DFT results

We ran RPBE on interstitial oxygen at an asymmetric grain boundary in bcc molybdenum (Σ23, 40.5°, (5 -14 3)∥(-5 -13 6)) (site no. 3 of 86 in order of increasing energy from a machine-learning potential, 0.66 solutes per nm²) (remark: not checked against measurements) and found that its segregation energy from its most stable site in bulk Mo (negative if bound) is -2.31 eV.